At the DFT (r2SCAN) level, one extra Mn atom in 7% F fluorosilicate glass (SiOF) (charge 0, mean over cells' lowest sites) (remark: the glass is a bond-switching model) shows a Bader charge on the Mn atom of 1.25 e and a total spin moment M_tot of 5 μB. At the DFT (r2SCAN) level, Mn migration by the vacancy mechanism in ScAl (space group Pm-3m) (on Al's site, paired with a vacancy of Al) shows a Bader charge on Mn at the saddle point of -1.10 e, a transition-state manganese magnetic moment of 3.66 μB, a V_rel (saddle point) of 9.5 Å^3, a minimum Mn-Sc distance at the transition state of 2.80 Å and a minimum Mn-Al distance at the transition state of 3.05 Å.